First-principles data

## Ti$_2$Co$_4$Al$_3$ (P$\bar{3}$m1)
PBEsol+DMFT results
largest lasting moment of a d shell in the paramagnet: 0.418 μB
largest instantaneous moment of a d shell: 1.594 μB
mass enhancement of the quasiparticles: 1.657